Calculated properties

Formula; Case; Functional; Remark; E_seg relative to a substitutional site in bulk Mo (negative if bound) [eV]
Sn at the Σ17 (530)[001] symmetrical tilt grain boundary in body-centred cubic Mo; replacing molybdenum 0.5 Å from the grain-boundary plane, one solute atom for every 0.87 nm²; r2SCAN meta-GGA; this method missed its lab check; -0.32